Simulation summary

HSE06 on r2SCAN geometries gives a Zn atom (neighbours O at 1.99, 1.99, 1.99 and 2.07 Å; H at 1.78 Å; nearest metal Zn at 2.93 Å; 1.78 Å from the defect) at an O vacancy with one H 2.9 Å away (charge -1; as H on metal; the missing O was bonded to 1 In and 3 Zn; the metals nearest to the vacant site are Zn at 1.5 Å, Zn at 1.6 Å, Zn at 1.9 Å, In at 2.7 Å and In at 2.9 Å) in amorphous indium zinc oxide with an atomic In:Zn ratio of 1:2 (remark: such values missed their lab check; a learned potential made the glass; metals trap two of the electrons, and in HSE06 such forms are almost never as stable as charge +1) a nuclear quadrupole coupling constant C_Q of ⁶⁷Zn of -12.0 MHz and an electric-field-gradient (EFG) asymmetry η of 0.83.